Ni$_2$O$_4$Zn (I4$_1$/a, tetragonal); r²SCAN+U; mean on site force constant (Zn) 165 N/m; mean on site force constant (Ni) 401 N/m; mean on site force constant (O) 225 N/m
AuRbTe (Pmma, orthorhombic), for T = 300 K; r²SCAN+rVV10; median speed (heat carriers along the best direction) 1.0 km/s; median lifetime (heat carriers along the best direction) 3.8 ps
Li4Be3(PO4)3Br (P-43n); r2SCAN; formation energy -2.7 eV per atom
Sc2(SeO3)3·3H2O (R3c); r2SCAN; electronic permittivity 2.98; ionic permittivity 4.40; refractive index 1.73; birefringence 0.045; reflectance below the gap 0.071; electronic polarisability 26.7 Å³ per formula unit
O$_8$P$_2$W (C2/m, monoclinic); r²SCAN+rVV10 and r²SCAN; strongest infrared line 948 cm-1; strongest infrared line's intensity 3190 km/mol; total infrared intensity 13833 km/mol; highest polar longitudinal frequency 1373 cm-1
Ba$_3$S$_6$UV (R$\bar{3}$c, rhombohedral), for T = 600 K; r²SCAN+rVV10; lattice thermal conductivity (a) 0.90 W/(m K); lattice thermal conductivity (b) 0.90 W/(m K); lattice thermal conductivity (c) 1.2 W/(m K)
orthorhombic gadolinium(III) fluoride, for T = 300 K; r2SCAN; frequency below which heat is carried (50%) 59 cm-1; frequency below which heat is carried (90%) 182 cm-1
InP$_3$Sr$_3$ (Pnma, orthorhombic), holes; HSE06 + SOC; Seebeck coefficient at 600 K (doping 1e+18 per cm³) 578 μV/K; Seebeck coefficient at 600 K (doping 1e+19 per cm³) 382 μV/K; Seebeck coefficient at 600 K (doping 1e+20 per cm³) 202 μV/K; Seebeck coefficient at 600 K (doping 1e+21 per cm³) 87 μV/K